| Formula | Symmetry | Theory | Mass per unit volume [g/cm³] | ΔE vs. competing phases [meV atom⁻¹] | Energy of cohesion [eV/atom] | DOS(E_F) [per eV per atom] |
|---|---|---|---|---|---|---|
| Pd2CrSe4 | C2/m, #12 | r2SCAN meta-GGA | 7.11 | 105 | 3.54 | 0.56 |